the reaction MoO2Cl* → MoOCl* + O* on Si-terminated Mo3Si(110) precovered with 8.9 O per nm², 1.35 nm² cell by r²SCAN+rVV10//rev-vdW-DF2 (remark: the same calculation in rev-vdW-DF2 missed its lab check on clean surfaces' barriers; the layer has a lower arrangement that the search missed; the barrier may be far too high, as the path may not begin at the reactant's lowest pose; the surface itself rearranges; the layer rearranges into a higher form than its reference, and a lower one may exist; the clean surface was searched harder than the layer) → E_TS(covered) − E_TS(clean), both relative to the gas phase -0.31 eV
one Cr adatom at the triangular-microfaceted B step of the Cu(111) surface by transition-state theory on RPBE with r²SCAN+rVV10's prefactor (remark: the same calculation in r2SCAN+rVV10 missed its lab check on barriers) → k_edge per path for hopping along the step foot (T = 25 °C) 1e+09 s⁻¹, k_edge per path for hopping along the step foot (T = 100 °C) 4.7e+09 s⁻¹, k_edge per path for hopping along the step foot (T = 250 °C) 2.7e+10 s⁻¹, k_edge per path for hopping along the step foot (T = 400 °C) 7.1e+10 s⁻¹
MgO (space group Fm-3m), interstitial H, net spin 1 μB at charge 0 and 0 μB at charge -1 by DD-r²SCAN (remark: one charge is never the lowest (negative U); such barriers missed their lab check, and real ones can be far lower) → classical electron-capture energy barrier from the crossing of the configuration-coordinate curves, initial charge 0 0.13 eV, Marcus-theory energy barrier to electron capture, initial charge 0 0.17 eV, classical h⁺ capture barrier (CCD curve crossing, q_initial = -1) 2.06 eV, non-radiative hole-capture barrier by Marcus theory, starting from charge state -1 1.15 eV
hafnium diboride (HfB2) (space group P6/mmm), (10-10) slab, structure type: AlB2, slab: 16.3 Å, cell: 1×1 (relaxed), plane spacing at cut: 0.91 Å, terminations: Hf (one side) and B (other side) by r²SCAN (remark: r2SCAN probably overstates the clean faces' magnetism) → work function (on the side cut with Hf outermost) 4.0 eV, work function (on the side cut with B outermost) 4.7 eV
initially bare anatase TiO2(001) surface at an adsorbed HF coverage of 5.5 nm⁻², removal of one surface atom as H2O(g), periodic surface cell, 1.28 nm² in area by HSE06//r²SCAN+rVV10 (remark: not checked against measurements; a rebuilt layer, which a real surface needn't reach; an upper bound; the starting surface has a lower form) → E_rem, lowest value among the sites found, any ligands sourced from the surface 0.84 eV
zircon (ZrSiO4), fluorine-for-oxygen substitution, charge 0, spin 1/2, about Cs symmetry, nucleus: Zr with 7 O at 2.06 to 2.28 Å and 1 F at 2.28 Å, 3.91 Å from the atom with the most spin by r²SCAN on HSE06 geometries (remark: not checked against measurements; this charge is never the stable one) → ⁹¹Zr quadrupole coupling constant C_Q -34.7 MHz
reaction Rh(hfac)(CO)2* → Rh(hfac)(CO)* + CO* on Rh(211) precovered with 5.6 NH per nm², 1.78 nm² cell, hfac: hexafluoroacetylacetonate by optB88-vdW//rev-vdW-DF2 (remark: the same calculation in rev-vdW-DF2 missed its lab check on clean surfaces' barriers; it binds differently on the clean surface) → E_TS(covered) − E_TS(clean), both relative to the gas phase 1.11 eV
reaction Co(iPr-amd)2* → Co(CH3CH(CH3)NC(CH3)NC(CH3)CH3)(iPr-amd)* + H* on Co/Si-terminated CoSi(100) precovered with 20.5 Co per nm², 1.56 nm² cell, iPr-amd: N,N'-diisopropylacetamidinate by harmonic transition-state theory on r²SCAN+rVV10//rev-vdW-DF2 (remark: the same calculation in rev-vdW-DF2 missed its lab check on clean surfaces' barriers; the energy of spin polarization is rev-vdW-DF2's; the slab's lower magnetic state isn't used; may be too fast, as any rise to the separated fragments isn't counted; may be off by tenths of an eV, from the treatment of spin; may be bound too weakly, as this method favours another spin) → lg(k_fwd/s⁻¹) at 200 °C 6.9, lg(k_fwd/s⁻¹) at 300 °C 7.9, lg(k_fwd/s⁻¹) at 400 °C 8.7
amorphous mixed oxide of indium, gallium and zinc in the atomic proportions 1:4:1, O atom (bonded to 3 Ga; 2.55 Å from the defect) at interstitial H (charge -1; as H on metal; nearest metals Zn at 1.6 Å, Ga at 1.8 Å, Ga at 2.4 Å, Ga at 2.8 Å and Ga at 2.9 Å) by LAK on r²SCAN geometries (remark: such values missed their lab check; a learned potential made the glass; usually not the lowest form at this charge; includes a lasting rearrangement of the glass) → ¹⁷O QCC (C_Q) 6.11 MHz
amorphous HfO2 with 6.7 OH per nm², band of the symmetric C-H stretch of CH3 bonded to Si (3 modes per cell) at the reacting site after the step O-H* + SiMe3(NMe2) → O-SiMe3* + HNMe2, 1.2 nm² cell by r²SCAN+rVV10 (remark: such values missed their lab check in r2SCAN+rVV10; one small patch, and a learned potential made the glass; the product may have lower forms) → intensity-weighted centroid of the harmonic frequencies 2999 1/cm, Morse estimate of the anharmonic vibrational wave number 2871 1/cm, ν̃_harm with H replaced by ²H 2156 1/cm
one added water molecule (whole or as two hydroxyls) in amorphous Ga-Zn oxide (Ga:Zn = 1:2), mean over sites beside voids, Fermi level at the conduction band minimum, against water vapour by HSE06 (remark: a learned potential made the glass; not checked against measurements, and a related check on crystals missed; without dispersion) → defect formation energy in charge state 0, two-hydroxyl configuration -1.12 eV, E_f at q = 0, intact molecule -0.69 eV
amorphous mixed oxide of indium, gallium and zinc in the atomic proportions 3:2:1, Ga atom (bonded to 4 O; 2.99 Å from the defect) at interstitial H (charge -1; as H on metal; nearest metals Zn at 1.7 Å, In at 2.0 Å, Ga at 3.0 Å, In at 3.3 Å and Zn at 3.4 Å) by r²SCAN (remark: such values missed their lab check; a learned potential made the glass; usually not the lowest form at this charge; includes a lasting rearrangement of the glass) → nuclear quadrupole coupling constant C_Q of ⁷¹Ga 27.1 MHz, quadrupolar asymmetry parameter η_Q 0.79
4H-SiC (space group P63mc), F on C's site next to a vacancy of C, on the quasi-cubic site of C and the quasi-cubic site of C, net spin 1 μB at charge +2 and 0 μB at charge +1, in a metastable form at charge +1 by DD-r²SCAN (remark: such barriers missed their lab check, and real ones can be far lower) → Marcus-theory energy barrier to electron capture, initial charge +2 1.04 eV, classical h⁺ capture barrier (CCD curve crossing, q_initial = +1) 0.96 eV, non-radiative hole-capture barrier by Marcus theory, starting from charge state +1 0.45 eV
a-Hf2Si2O5N2, reaction Si-O + HBr → Si-Br + H-O of one molecule with one Si-O bond, one site picked for a low-lying TS, d(Si–O) = 1.61 Å, ∠Si–O–Si = 176°, attacked Si bound to 3 O + 1 N, leaving O to 2 Si by PBE0-D3(BJ) on r²SCAN+rVV10 geometries (remark: the same calculation in r2SCAN+rVV10 missed its lab check on reaction energies; a learned potential made the glass; other bonds change too; the search is unsure in glasses with a metal; the attacked bond doesn't fully break) → reaction energy ΔE referenced to the isolated molecule and the bare glass, negative if favorable 0.84 eV
Mn_Si substitutional defect at the Σ5 (210)[001] symmetric tilt GB in NiSi2 (fluorite), one impurity atom per 1.30 nm² by RPBE (remark: not checked against measurements; the cut leaves faces that lie above the crystal's plain ones) → Rice-Wang change in work of separation per solute atom, solute at its most stable site on either fracture surface (negative if embrittling) 0.19 eV
the Σ3 (112)[1-10] symmetric tilt grain boundary in fcc Ir, pulled along its normal at 0 K with the lateral lattice held, 32-site bicrystal 2.7 Å across at its narrowest with boundaries 13 Å apart, 450 eV cutoff, strain counted from the clean bicrystal's length, tension positive by PBEsol → normal stress σ_n (ε = 13.5%) 33.6 GPa
a-InGaZnO4 with 6.9 surface OH sites per nm², band of the O-H stretch of weakly hydrogen-bonded OH bonded to two Zn (one mode per cell) at the reacting site after the step O-H* + HfCl4 → O-HfCl3* + HCl, computational cell 1.2 nm² in area by rev-vdW-DF2 (remark: one small patch, and a learned potential made the glass; the product may have lower forms) → d_avg of the bonds involved in the stretching mode 0.978 Å
c-boron nitride, oxygen–carbon complex (O_N–C_N), charge +1, spin 1/2, about C1 symmetry, nucleus: N with 4 B at 1.56 to 1.59 Å, 2.51 Å from the atom with the most spin by HSE06 → ¹⁴N Fermi contact hyperfine constant 5.54 MHz, ¹⁴N anisotropic hyperfine constant b (A∥ = a + 2b) 3.15 MHz, ¹⁴N quadrupole coupling constant e²qQ/h 0.33 MHz, electric field gradient asymmetry parameter 0.20, integrated spin magnetization in the atom's Voronoi volume 0.050 electrons, site-projected net spin of s character (PAW sphere) 0.003 electrons
titanium-doped Hf0.75Zr0.25O2, antipolar orthorhombic phase (Pbca), dopant concentration 3.12% of cation sites, zero external stress, random alloy modelled by one Hf23Zr8TiO64 SQS by r²SCAN+rVV10 → average effective coordination number of Ti 6.4, mean bond distance of Ti to its bonded neighbours 2.043 Å, average effective coordination number of Hf 6.9, mean bond distance of Hf to its bonded neighbours 2.134 Å, average effective coordination number of Zr 6.8, mean bond distance of Zr to its bonded neighbours 2.146 Å
reaction Al(dmap)(CH3)2* → Al(dmap)(CH3)* + CH3* on Al/Cu-terminated θ-CuAl2(101), dmap: 1-dimethylamino-2-propoxide by harmonic transition-state theory on r²SCAN+rVV10//rev-vdW-DF2 (remark: the same calculation in rev-vdW-DF2 missed its lab check on barriers; the surface itself rearranges) → lg(k_fwd/s⁻¹) at 200 °C 5.5, lg(k_fwd/s⁻¹) at 300 °C 6.6, lg(k_fwd/s⁻¹) at 400 °C 7.3, log10 of the reverse rate coefficient in s⁻¹ per surface site at 300 °C, for unit coverages of the reacting species 1.2, log10 of the reactive sticking probability at 300 °C 0.0
H at an interstitial site in amorphous In-Ga-Zn oxide (In:Ga:Zn = 1:3:2 at. ratio), independent structural model 3 with 168 atoms by r²SCAN + transition-state theory (remark: a learned potential made the glass; not checked against measurements) → ratio of proton to deuteron diffusivity at 100 °C 1.5, ratio of proton to deuteron diffusivity at 200 °C 1.5, ratio of proton to deuteron diffusivity at 300 °C 1.5, ratio of proton to deuteron diffusivity at 400 °C 1.5
bare Ti(0001), ordered monolayer of the carboxylic acid C7H6O2 (R-COOH → RCOO* + ½ H2, R = phenyl) by r²SCAN+rVV10 on rev-vdW-DF2 geometries (remark: not checked against measurements; r2SCAN+rVV10's magnetism here may be an artefact; a small difference, which magnifies errors; at one density or more, a carboxylate has bent over, and binds through its carbon too; at one density or more, without spin, though the layer may be magnetic) → ΔE per added molecule (3.37 → 3.85 molecules/nm², ΔE < 0 favorable) -4.7 eV, ΔE per added molecule (3.85 → 4.49 molecules/nm², ΔE < 0 favorable) -6.2 eV
wurtzite-structure Zn0.67Mg0.33O with 8.33% cation-site occupancy by aluminum and 4.17% charge-compensating metal-site vacancies, no applied stress, one quasirandom Zn26Mg16Al4O48 supercell, single-domain homogeneous reversal by way of the h-BN-type structure by r²SCAN+rVV10 (remark: not checked against measurements) → ferroelectric switching barrier 32.2 meV per formula unit, end-point energy difference of the switching path (final minus initial) at fixed dopant arrangement 18.9 meV per formula unit
perovskite SrZrO3 with 1 Mg for Zr and 1 W for Zr in 8 formula units, lowest arrangement found, stress-free, space group P-1, pseudocubic axes a ≤ b ≤ c, single domain at 0 K and fixed strain by LDA (remark: the same calculation in r2SCAN+rVV10 missed its lab check) → minimum eigenvalue of the total (electronic + ionic) dielectric tensor 32.3, principal static dielectric constant ε_2 (ε_1 ≤ ε_2 ≤ ε_3) 36.6, largest principal static dielectric constant 45.8